DFT results

Au4In3Sn3Sb2 (space group Cm), Sb_Au (q = 0) (next to 5 In and 3 Sb), 36-atom supercell / r2SCAN+SOC / DOS near EF (about ±0.4 eV) 0.387 states/eV per atom
In7Sn2 (space group P-31m), Si substituting for Sn, 1 in 6 / r2SCAN+SOC / DOS near EF (about ±0.4 eV) 0.454 states/eV per atom
HfV2WN2 (space group P4mm), P_N (next to 4 Hf, 1 V and 1 W), 25% P-doped / r²SCAN / DOS near EF (about ±0.4 eV) 0.592 states/eV per atom
ScRhNi4 (space group F-43m), neutral Rh vacancy, 24-atom cell / SCAN+rVV10 / DOS near EF (about ±0.4 eV) 1.061 states/eV per atom / spin polarization ratio near the Fermi energy -47.16 % / total spin moment ms of the cell 9.241 μB / largest single-site spin moment (m_max) 0.662 μB
ZnIn2 (space group Fm-3m), Ag_In, substituted fraction x = 1/16 / BLYP (remark: doubtful) / DOS near EF (about ±0.4 eV) 0.382 states/eV per atom
LaRh2GaGe (space group I4mm), neutral La vacancy, 25-atom cell / HSE / DOS near EF (about ±0.4 eV) 0.360 states/eV per atom
V4AgGaC2 (space group P-6m2) / LDA / DOS near EF (about ±0.4 eV) 0.589 states/eV per atom
AgGaTe2 (space group R3m), V_Te (q = 0) (next to 1 Ag and 3 Ga), 28-atom supercell / GGA-PBEsol / DOS near EF (about ±0.4 eV) 0.445 states/eV per atom
Al6P5Sb (space group P3m1) / GGA-PBEsol / DOS near EF (about ±0.4 eV) 0.066 states/eV per atom
Pd2TeSe6 (space group P-31m) / r2SCAN+SOC / DOS near EF (about ±0.4 eV) 0.469 states/eV per atom
Cu2C3S3 (space group P-1), Mg_S (site 1 of 3), substituted fraction x = 1/12 / HSE / DOS near EF (about ±0.4 eV) 0.108 states/eV per atom
Ti2ZrMoC4 (space group R3m), Sc substituting for Zr, 1 in 4 / r2SCAN+SOC / DOS near EF (about ±0.4 eV) 0.240 states/eV per atom